{"compound": "Cs3B6H12Se4Br", "space_group": "P63mc", "method": "DFT (r2SCAN)", "electron density of states mass [m_e]": 6.5, "effective density of conduction states at 300 K [per cm³]": 4.2e+20, "distance to the next conduction band [eV]": 0.00, "hole mass [m_e]": 22, "hole density of states mass [m_e]": 18, "effective density of valence states at 300 K [per cm³]": 1.9e+21}
{"compound": "RbBa2VF8", "space_group": "P2/m", "method": "r2SCAN+U", "electron density of states mass [m_e]": 9.2, "effective density of conduction states at 300 K [per cm³]": 7.1e+20, "distance to the next conduction band of its spin [eV]": 2.02, "distance to the conduction bottom of the other spin [eV]": 1.16, "hole density of states mass [m_e]": 17, "effective density of valence states at 300 K [per cm³]": 1.8e+21}
{"compound": "Cs4OCl2", "space_group": "C2/m", "method": "r2SCAN+rVV10", "electron density of states mass [m_e]": 0.44, "effective density of conduction states at 300 K [per cm³]": 7.3e+18, "distance to the next conduction band [eV]": 0.62, "hole mass [m_e]": 4.7, "hole density of states mass [m_e]": 10, "effective density of valence states at 300 K [per cm³]": 8.4e+20}
{"compound": "ZnInAlTe2Se2", "space_group": "P1", "method": "r2SCAN+rVV10", "electron density of states mass [m_e]": 0.28, "effective density of conduction states at 300 K [per cm³]": 3.7e+18, "distance to the next conduction band [eV]": 0.61, "hole mass [m_e]": 0.44, "hole density of states mass [m_e]": 0.83, "effective density of valence states at 300 K [per cm³]": 1.9e+19}
{"compound": "NaPH2", "space_group": "C2/c", "method": "DFT (r2SCAN)", "electron density of states mass [m_e]": 0.85, "effective density of conduction states at 300 K [per cm³]": 2e+19, "distance to the next conduction band [eV]": 0.27, "hole mass [m_e]": 1.0, "hole density of states mass [m_e]": 2.1, "effective density of valence states at 300 K [per cm³]": 7.4e+19}
{"compound": "C10H14N8O2", "space_group": "P-1", "method": "r2SCAN+rVV10", "electron density of states mass [m_e]": 1.7, "effective density of conduction states at 300 K [per cm³]": 5.4e+19, "distance to the next conduction band [eV]": 0.78, "hole mass [m_e]": 2.9, "hole density of states mass [m_e]": 4.0, "effective density of valence states at 300 K [per cm³]": 2e+20}
{"compound": "MoGa2NiO6", "space_group": "C2/c", "method": "r2SCAN+U", "electron density of states mass [m_e]": 10, "effective density of conduction states at 300 K [per cm³]": 8.5e+20, "distance to the next conduction band of its spin [eV]": 0.00, "hole mass [m_e]": 17, "hole density of states mass [m_e]": 11, "effective density of valence states at 300 K [per cm³]": 9.6e+20}
{"compound": "Bi2Fr3Cl9", "space_group": "P-3m1", "method": "r2SCAN+rVV10", "electron density of states mass [m_e]": 0.75, "effective density of conduction states at 300 K [per cm³]": 1.6e+19, "distance to the next conduction band [eV]": 0.09, "hole mass [m_e]": 1.4, "hole density of states mass [m_e]": 2.5, "effective density of valence states at 300 K [per cm³]": 9.7e+19}
{"compound": "RuY6Cl10", "space_group": "P-1", "method": "r2SCAN+rVV10", "electron density of states mass [m_e]": 7.0, "effective density of conduction states at 300 K [per cm³]": 4.7e+20, "distance to the next conduction band of its spin [eV]": 0.01, "hole mass [m_e]": 11, "hole density of states mass [m_e]": 6.3, "effective density of valence states at 300 K [per cm³]": 4e+20}
{"compound": "NdPS", "space_group": "Pnma", "method": "DFT (r2SCAN)", "electron density of states mass [m_e]": 0.33, "effective density of conduction states at 300 K [per cm³]": 4.7e+18, "distance to the next conduction band [eV]": 0.33, "hole mass [m_e]": 2.4, "hole density of states mass [m_e]": 3.2, "effective density of valence states at 300 K [per cm³]": 1.5e+20}
{"compound": "MnBaCsO4", "space_group": "Pnma", "method": "r2SCAN+U", "electron density of states mass [m_e]": 4.7, "effective density of conduction states at 300 K [per cm³]": 2.5e+20, "distance to the next conduction band of its spin [eV]": 0.00, "distance to the conduction bottom of the other spin [eV]": 0.84, "hole mass [m_e]": 6.7, "hole density of states mass [m_e]": 7.3}
{"compound": "MoNpTlO6", "space_group": "P-31c", "method": "DFT (r2SCAN)", "electron density of states mass [m_e]": 3.5, "effective density of conduction states at 300 K [per cm³]": 1.6e+20, "distance to the next conduction band of its spin [eV]": 0.02, "distance to the conduction bottom of the other spin [eV]": 0.25, "hole mass [m_e]": 13, "hole density of states mass [m_e]": 9.2}
{"compound": "RhMgY2O6", "space_group": "P21/c", "method": "DFT (r2SCAN)", "electron density of states mass [m_e]": 12, "effective density of conduction states at 300 K [per cm³]": 1e+21, "distance to the next conduction band of its spin [eV]": 0.00, "hole mass [m_e]": 6.5, "hole density of states mass [m_e]": 8.8, "effective density of valence states at 300 K [per cm³]": 6.6e+20}
{"compound": "CrTlCl3", "space_group": "Pnma", "method": "r2SCAN+U+rVV10", "electron density of states mass [m_e]": 1.5, "effective density of conduction states at 300 K [per cm³]": 4.6e+19, "distance to the next conduction band of its spin [eV]": 0.11, "hole mass [m_e]": 4.8, "hole density of states mass [m_e]": 9.0, "effective density of valence states at 300 K [per cm³]": 6.7e+20}
{"compound": "BaO", "space_group": "P63/mmc", "method": "r2SCAN+rVV10", "electron density of states mass [m_e]": 0.43, "effective density of conduction states at 300 K [per cm³]": 7e+18, "distance to the next conduction band [eV]": 2.60, "hole mass [m_e]": 1.4, "hole density of states mass [m_e]": 3.5, "effective density of valence states at 300 K [per cm³]": 1.7e+20}
{"compound": "C12H8B2I2", "space_group": "C2/m", "method": "r2SCAN+rVV10", "electron density of states mass [m_e]": 1.5, "effective density of conduction states at 300 K [per cm³]": 4.8e+19, "distance to the next conduction band [eV]": 2.01, "hole mass [m_e]": 2.6, "hole density of states mass [m_e]": 2.6, "effective density of valence states at 300 K [per cm³]": 1e+20}
{"compound": "MgP2O6", "space_group": "C2/c", "method": "DFT (r2SCAN)", "electron density of states mass [m_e]": 0.52, "effective density of conduction states at 300 K [per cm³]": 9.3e+18, "distance to the next conduction band [eV]": 1.79, "hole mass [m_e]": 4.5, "hole density of states mass [m_e]": 7.0, "effective density of valence states at 300 K [per cm³]": 4.6e+20}
{"compound": "VSr2S4", "space_group": "Pnn2", "method": "r2SCAN+rVV10", "electron density of states mass [m_e]": 5.0, "effective density of conduction states at 300 K [per cm³]": 2.8e+20, "distance to the next conduction band of its spin [eV]": 0.00, "distance to the conduction bottom of the other spin [eV]": 0.65, "hole mass [m_e]": 8.0, "hole density of states mass [m_e]": 6.9}
{"compound": "Ag2BaSiTe3Se", "space_group": "P1", "method": "r2SCAN+rVV10", "electron density of states mass [m_e]": 0.41, "effective density of conduction states at 300 K [per cm³]": 6.5e+18, "distance to the next conduction band [eV]": 1.65, "hole mass [m_e]": 0.32, "hole density of states mass [m_e]": 0.33, "effective density of valence states at 300 K [per cm³]": 4.8e+18}
{"compound": "Mg3CaO4", "space_group": "Cmmm", "method": "DFT (r2SCAN)", "electron density of states mass [m_e]": 0.37, "effective density of conduction states at 300 K [per cm³]": 5.6e+18, "distance to the next conduction band [eV]": 1.08, "hole mass [m_e]": 1.7, "hole density of states mass [m_e]": 2.1, "effective density of valence states at 300 K [per cm³]": 7.5e+19}
{"compound": "NaFr3Cl4", "space_group": "Amm2", "method": "r2SCAN+rVV10", "electron density of states mass [m_e]": 0.40, "effective density of conduction states at 300 K [per cm³]": 6.3e+18, "distance to the next conduction band [eV]": 1.27, "hole mass [m_e]": 5.8, "hole density of states mass [m_e]": 13, "effective density of valence states at 300 K [per cm³]": 1.1e+21}
{"compound": "Sr2MnPdO6", "space_group": "R-3m", "method": "r2SCAN+U", "electron density of states mass [m_e]": 5.5, "effective density of conduction states at 300 K [per cm³]": 3.2e+20, "distance to the next conduction band of its spin [eV]": 0.10, "hole mass [m_e]": 10, "hole density of states mass [m_e]": 8.3, "effective density of valence states at 300 K [per cm³]": 6e+20}
{"compound": "Na2CsBO3", "space_group": "Pmmn", "method": "DFT (r2SCAN)", "electron density of states mass [m_e]": 0.44, "effective density of conduction states at 300 K [per cm³]": 7.3e+18, "distance to the next conduction band [eV]": 1.32, "hole mass [m_e]": 3.5, "hole density of states mass [m_e]": 5.7, "effective density of valence states at 300 K [per cm³]": 3.4e+20}
{"compound": "MgCdSnF6", "space_group": "P312", "method": "DFT (r2SCAN)", "electron density of states mass [m_e]": 0.66, "effective density of conduction states at 300 K [per cm³]": 1.3e+19, "distance to the next conduction band [eV]": 2.28, "hole mass [m_e]": 1.4, "hole density of states mass [m_e]": 2.2, "effective density of valence states at 300 K [per cm³]": 8e+19}
{"compound": "Y2SrF8", "space_group": "P4/mmm", "method": "DFT (r2SCAN)", "electron density of states mass [m_e]": 0.87, "effective density of conduction states at 300 K [per cm³]": 2e+19, "distance to the next conduction band [eV]": 0.24, "hole mass [m_e]": 3.2, "hole density of states mass [m_e]": 4.2, "effective density of valence states at 300 K [per cm³]": 2.2e+20}
{"compound": "Li2CsCl3", "space_group": "Pbcn", "method": "r2SCAN+rVV10", "electron density of states mass [m_e]": 0.42, "effective density of conduction states at 300 K [per cm³]": 6.8e+18, "distance to the next conduction band [eV]": 0.73, "hole mass [m_e]": 2.8, "hole density of states mass [m_e]": 5.9, "effective density of valence states at 300 K [per cm³]": 3.6e+20}
{"compound": "C2H7BF4N4O", "space_group": "P21/c", "method": "r2SCAN+rVV10", "electron density of states mass [m_e]": 15, "effective density of conduction states at 300 K [per cm³]": 1.5e+21, "distance to the next conduction band [eV]": 0.00, "hole mass [m_e]": 24, "hole density of states mass [m_e]": 22, "effective density of valence states at 300 K [per cm³]": 2.6e+21}
{"compound": "C12H11ClN4O2Pd", "space_group": "C2/m", "method": "r2SCAN+rVV10", "electron density of states mass [m_e]": 4.9, "effective density of conduction states at 300 K [per cm³]": 2.8e+20, "distance to the next conduction band [eV]": 0.19, "hole mass [m_e]": 35, "hole density of states mass [m_e]": 14, "effective density of valence states at 300 K [per cm³]": 1.3e+21}
{"compound": "PrCeO2Te", "space_group": "I4mm", "method": "DFT (r2SCAN)", "electron density of states mass [m_e]": 1.3, "effective density of conduction states at 300 K [per cm³]": 3.6e+19, "distance to the next conduction band of its spin [eV]": 0.20, "distance to the conduction bottom of the other spin [eV]": 0.36, "hole mass [m_e]": 26, "hole density of states mass [m_e]": 14}
{"compound": "GeVF5", "space_group": "C2/c", "method": "r2SCAN+U", "electron density of states mass [m_e]": 13, "effective density of conduction states at 300 K [per cm³]": 1.2e+21, "distance to the next conduction band of its spin [eV]": 0.26, "distance to the conduction bottom of the other spin [eV]": 1.24, "hole mass [m_e]": 4.3, "hole density of states mass [m_e]": 6.0}
{"compound": "TaK2F7", "space_group": "Pnma", "method": "DFT (r2SCAN)", "electron density of states mass [m_e]": 17, "effective density of conduction states at 300 K [per cm³]": 1.7e+21, "distance to the next conduction band [eV]": 0.00, "hole mass [m_e]": 28, "hole density of states mass [m_e]": 17, "effective density of valence states at 300 K [per cm³]": 1.7e+21}
{"compound": "Sn3CaSe4", "space_group": "Pm", "method": "r2SCAN+rVV10", "electron density of states mass [m_e]": 0.33, "effective density of conduction states at 300 K [per cm³]": 4.7e+18, "distance to the next conduction band [eV]": 0.41, "hole mass [m_e]": 0.18, "hole density of states mass [m_e]": 0.30, "effective density of valence states at 300 K [per cm³]": 4.1e+18}